C$_{18}$H$_{18}$ClN$_3$O$_4$ (P1) / r2SCAN+rVV10 / electron density of states mass: 7.6 m_e / effective density of conduction states at 300 K: 5.3e+20 per cm³ / distance to the next conduction band: 0.81 eV / hole mass: 17 m_e / hole density of states mass: 12 m_e / effective density of valence states at 300 K: 1.1e+21 per cm³
C$_{11}$H$_{14}$N$_4$O$_7$ (P$\bar{1}$) / r2SCAN+rVV10 / electron density of states mass: 11 m_e / effective density of conduction states at 300 K: 8.5e+20 per cm³ / distance to the next conduction band: 0.12 eV / hole mass: 8.0 m_e / hole density of states mass: 8.1 m_e / effective density of valence states at 300 K: 5.8e+20 per cm³
NaCr$_2$AmO$_8$ (I$\bar{4}$m2) / DFT (r2SCAN) / electron density of states mass: 13 m_e / effective density of conduction states at 300 K: 1.2e+21 per cm³ / distance to the next conduction band of its spin: 0.05 eV / distance to the conduction bottom of the other spin: 0.36 eV / hole mass: 13 m_e / hole density of states mass: 9.1 m_e
BaAgF4 (C2/c) / DFT (r2SCAN) / electron density of states mass: 15 m_e / effective density of conduction states at 300 K: 1.4e+21 per cm³ / distance to the next conduction band of its spin: 0.00 eV / distance to the conduction bottom of the other spin: 3.26 eV / hole mass: 5.9 m_e / hole density of states mass: 4.2 m_e
Cs$_3$LaI$_6$ (P4$_2$/m) / r2SCAN+rVV10 / electron density of states mass: 31 m_e / effective density of conduction states at 300 K: 4.3e+21 per cm³ / distance to the next conduction band: 0.00 eV / hole mass: 10 m_e / hole density of states mass: 11 m_e / effective density of valence states at 300 K: 9.5e+20 per cm³
FrSr2Nb3O10 (P4/mmm) / DFT (r2SCAN) / electron density of states mass: 0.88 m_e / effective density of conduction states at 300 K: 2.1e+19 per cm³ / distance to the next conduction band: 0.52 eV / hole mass: 3.3 m_e / hole density of states mass: 6.7 m_e / effective density of valence states at 300 K: 4.4e+20 per cm³
Rb$_2$Th$_2$S$_5$ (Cmce) / r2SCAN+rVV10 / electron density of states mass: 1.2 m_e / effective density of conduction states at 300 K: 3.2e+19 per cm³ / distance to the next conduction band: 1.12 eV / hole mass: 1.1 m_e / hole density of states mass: 3.4 m_e / effective density of valence states at 300 K: 1.6e+20 per cm³
Rb$_2$TlFeF$_6$ (P2$_1$/c) / r2SCAN+U / electron density of states mass: 42 m_e / effective density of conduction states at 300 K: 6.9e+21 per cm³ / distance to the next conduction band of its spin: 0.00 eV / hole mass: 1.5 m_e / hole density of states mass: 2.8 m_e / effective density of valence states at 300 K: 1.2e+20 per cm³
C$_8$H$_{10}$Cl$_2$O$_2$Ru (P$\bar{1}$) / r2SCAN+rVV10 / electron density of states mass: 4.8 m_e / effective density of conduction states at 300 K: 2.7e+20 per cm³ / distance to the next conduction band: 0.16 eV / hole mass: 5.4 m_e / hole density of states mass: 4.7 m_e / effective density of valence states at 300 K: 2.5e+20 per cm³
C$_{24}$H$_{20}$AsI (I$\bar{4}$) / r2SCAN+rVV10 / electron density of states mass: 9.9 m_e / effective density of conduction states at 300 K: 7.8e+20 per cm³ / distance to the next conduction band: 0.05 eV / hole mass: 29 m_e / hole density of states mass: 27 m_e / effective density of valence states at 300 K: 3.6e+21 per cm³
K$_3$LiPu$_2$O$_9$ (P$\bar{3}$m1) / DFT (r2SCAN) / electron density of states mass: 7.3 m_e / effective density of conduction states at 300 K: 4.9e+20 per cm³ / distance to the next conduction band of its spin: 0.00 eV / hole mass: 2.7 m_e / hole density of states mass: 6.7 m_e / effective density of valence states at 300 K: 4.4e+20 per cm³
Rb$_3$Ho(AsO$_4$)$_2$ (P$\bar{3}$m1) / DFT (r2SCAN) / electron density of states mass: 0.44 m_e / effective density of conduction states at 300 K: 7.3e+18 per cm³ / distance to the next conduction band: 1.46 eV / hole mass: 7.2 m_e / hole density of states mass: 8.4 m_e / effective density of valence states at 300 K: 6.1e+20 per cm³
Ca$_6$N$_3$ICl$_2$ (P$\bar{3}$m1) / DFT (r2SCAN) / electron density of states mass: 1.5 m_e / effective density of conduction states at 300 K: 4.4e+19 per cm³ / distance to the next conduction band: 0.09 eV / hole mass: 2.7 m_e / hole density of states mass: 3.6 m_e / effective density of valence states at 300 K: 1.7e+20 per cm³
Mg$_3$MnN$_3$ (P6$_3$/mmc) / DFT (r2SCAN) / electron density of states mass: 5.7 m_e / effective density of conduction states at 300 K: 3.4e+20 per cm³ / distance to the next conduction band of its spin: 0.31 eV / hole mass: 0.57 m_e / hole density of states mass: 5.4 m_e / effective density of valence states at 300 K: 3.1e+20 per cm³
C$_{14}$H$_{12}$F$_2$N$_6$O$_2$S (P$\bar{1}$) / r2SCAN+rVV10 / electron density of states mass: 5.5 m_e / effective density of conduction states at 300 K: 3.2e+20 per cm³ / distance to the next conduction band: 0.15 eV / hole mass: 14 m_e / hole density of states mass: 7.9 m_e / effective density of valence states at 300 K: 5.6e+20 per cm³
ZrGe2O6 (P-31m) / DFT (r2SCAN) / electron density of states mass: 4.8 m_e / effective density of conduction states at 300 K: 2.6e+20 per cm³ / distance to the next conduction band: 0.00 eV / hole mass: 2.3 m_e / hole density of states mass: 9.6 m_e / effective density of valence states at 300 K: 7.5e+20 per cm³
Cs$_2$HgSiF$_6$ (Fm$\bar{3}$m) / DFT (r2SCAN) / electron density of states mass: 3.6 m_e / effective density of conduction states at 300 K: 1.7e+20 per cm³ / distance to the next conduction band: 0.46 eV / hole mass: 6.9 m_e / hole density of states mass: 15 m_e / effective density of valence states at 300 K: 1.5e+21 per cm³
C$_{38}$H$_{30}$Ge$_2$O$_2$Pt (P$\bar{1}$) / r2SCAN+rVV10 / electron density of states mass: 9.2 m_e / effective density of conduction states at 300 K: 7e+20 per cm³ / distance to the next conduction band: 1.49 eV / hole mass: 9.7 m_e / hole density of states mass: 5.7 m_e / effective density of valence states at 300 K: 3.4e+20 per cm³
Bi$_{24}$O$_{33}$(AsO$_4$)$_2$ (P222) / DFT (r2SCAN) / electron density of states mass: 1.2 m_e / effective density of conduction states at 300 K: 3.3e+19 per cm³ / distance to the next conduction band: 0.12 eV / hole mass: 1.6 m_e / hole density of states mass: 3.2 m_e / effective density of valence states at 300 K: 1.4e+20 per cm³
MgGa$_2$F$_6$ (C2/c) / DFT (r2SCAN) / electron density of states mass: 0.75 m_e / effective density of conduction states at 300 K: 1.6e+19 per cm³ / distance to the next conduction band: 1.13 eV / hole mass: 1.8 m_e / hole density of states mass: 3.7 m_e / effective density of valence states at 300 K: 1.8e+20 per cm³
C24H20BrNO3 (P1) / r2SCAN+rVV10 / electron density of states mass: 4.9 m_e / effective density of conduction states at 300 K: 2.7e+20 per cm³ / distance to the next conduction band: 0.11 eV / hole mass: 34 m_e / hole density of states mass: 14 m_e / effective density of valence states at 300 K: 1.3e+21 per cm³
Li2CaPbBr6 (R3) / r2SCAN+rVV10 / electron density of states mass: 1.1 m_e / effective density of conduction states at 300 K: 2.8e+19 per cm³ / distance to the next conduction band: 0.59 eV / hole mass: 2.2 m_e / hole density of states mass: 5.9 m_e / effective density of valence states at 300 K: 3.6e+20 per cm³
Li2ScInS4 (P2/m) / DFT (r2SCAN) / electron density of states mass: 1.0 m_e / effective density of conduction states at 300 K: 2.5e+19 per cm³ / distance to the next conduction band: 0.99 eV / hole mass: 0.99 m_e / hole density of states mass: 4.3 m_e / effective density of valence states at 300 K: 2.2e+20 per cm³
Cs$_2$BaThS$_4$ (P2/m) / r2SCAN+rVV10 / electron density of states mass: 0.72 m_e / effective density of conduction states at 300 K: 1.5e+19 per cm³ / distance to the next conduction band: 0.98 eV / hole mass: 1.3 m_e / hole density of states mass: 1.7 m_e / effective density of valence states at 300 K: 5.7e+19 per cm³